Simulation summary

* ZrTa2W2Cr (C2/m): PET-OMat-S (machine-learned potential) compression modulus 208 GPa
* Ta3W2C5 (C2/m): PET-OMat-S (machine-learned potential) compression modulus 318 GPa